r²SCAN+rVV10 gives a surface Zn atom (bonded to H and 3 O; 1.0 Å below the adsorbate-free surface's top heavy atom) beside reacted SiHMe3 (split into C3H9Si (on O) and H (on Zn)) on ZnO(0001) (wurtzite, hydroxylated, 5.6 bridging OH/nm²) (adsorbed at a surface density of 0.92 × 10¹⁴ per cm²) (remark: the slab has an unscreened polarization field; other products may be lower) a bond distance R(Zn–H) of 1.56 Å, a minimum Zn–O bond length of 2.01 Å and a longest Zn–O bond length of 2.07 Å.